{"compound": "cubic BAs", "space_group": "F4̄3m, #216", "system": "Tiᵢ defect, within the relaxation time approximation at 300 K, 1 × 10^20 defects per cm^3, each with charge +1 and 3 unpaired electrons, no scattering by free carriers", "method": "HSE06 (partly with r2SCAN force constants) + T-matrix and Boltzmann transport", "remark": "the same calculation in r2SCAN missed its lab check on dopants that give free carriers; leaves out scattering by the defect's spin or reorientation", "phonon frequency at 50% thermal conductivity accumulation [THz]": 2.1, "phonon MFP Λ at κ_cum/κL = 50% [nm]": 800}
{"compound": "wurtzite ZnO", "space_group": "P63mc", "system": "Pd on Zn's site, charge +1, 3 unpaired electrons, no free-carrier scattering, 1e20 defects/cm³, 300 K, relaxation-time approximation", "method": "PBEsol (partly with r2SCAN force constants) + T-matrix and Boltzmann transport", "remark": "the same calculation in r2SCAN missed its lab check on dopants that give free carriers; the defect's scattering is probably a little low; leaves out scattering by the defect's spin or reorientation", "phonon frequency at 50% thermal conductivity accumulation [THz]": 2.2, "phonon MFP Λ at κ_cum/κL = 50% [nm]": 80}